First-principles data

- NbTiMo4 (Cmm2): PBEsol (remark: without LO-TO splitting) highest-frequency Γ mode without LO–TO splitting 258 cm-1
- Ag$_{3}$As$_{2}$O$_{8}$Sc (C2/m, monoclinic), 6 GPa: HSE06 (remark: without LO-TO splitting) highest-frequency Γ mode without LO–TO splitting 901 cm-1
- Au$_{2}$BiNa$_{4}$P (Amm2, orthorhombic): PBEsol+D3(BJ)-ATM+SOC (remark: without LO-TO splitting) highest-frequency Γ mode without LO–TO splitting 328 cm-1
- HfO$_{8}$SrV$_{2}$ (P$\bar{3}$m1, trigonal): PBEsol (remark: without LO-TO splitting) highest-frequency Γ mode without LO–TO splitting 974 cm-1
- AlNi$_{2}$Si (Fm$\bar{3}$m, cubic): HSE06 (remark: without LO-TO splitting) highest-frequency Γ mode without LO–TO splitting 337 cm-1
- Pb4SSeTe2 (R3m): MACE-MPA-0 (machine-learned potential) (remark: without LO-TO splitting) highest-frequency Γ mode without LO–TO splitting 211 cm-1
- HfO$_{6}$Pt$_{2}$ (P$\bar{3}$1m, trigonal): r2SCAN (remark: without LO-TO splitting) highest-frequency Γ mode without LO–TO splitting 754 cm-1
- Mg$_{5}$Te$_{6}$Zn (P$\bar{3}$1m, trigonal): PBEsol+D3(BJ) (remark: without LO-TO splitting) highest-frequency Γ mode without LO–TO splitting 315 cm-1
- BeCdO$_{2}$ (I$\bar{4}$2d, tetragonal), 12 GPa: r2SCAN+D3(BJ)-ATM (remark: without LO-TO splitting) highest-frequency Γ mode without LO–TO splitting 805 cm-1
- Cu$_{2}$LiS$_{4}$Sb (I$\bar{4}$2m, tetragonal): r2SCAN (remark: without LO-TO splitting) highest-frequency Γ mode without LO–TO splitting 387 cm-1
- Cl$_{6}$MgZn$_{2}$ (C2/m, monoclinic), constrained to the MgCd$_{2}$Cl$_{6}$ lattice: r2SCAN+D3(BJ) (remark: without LO-TO splitting) highest-frequency Γ mode without LO–TO splitting 299 cm-1
- Al$_{3}$CCr$_{8}$ (P422, tetragonal): PET-OMat-S (machine-learned potential) (remark: without LO-TO splitting) highest-frequency Γ mode without LO–TO splitting 619 cm-1
- BCuSSe (Cc, monoclinic): PBEsol (remark: without LO-TO splitting) highest-frequency Γ mode without LO–TO splitting 639 cm-1
- Ca$_{2}$CrMgO$_{6}$ (I4/m, tetragonal): PBEsol (remark: without LO-TO splitting) highest-frequency Γ mode without LO–TO splitting 776 cm-1
- Mg$_{2}$Y (I4/mmm, tetragonal): HSE06 (remark: without LO-TO splitting) highest-frequency Γ mode without LO–TO splitting 228 cm-1
- YCuMnGe2 (yttrium copper manganese germanide) (I-4m2), +1.5% uniaxial strain along [110]: PBEsol (remark: without LO-TO splitting) highest-frequency Γ mode without LO–TO splitting 270 cm-1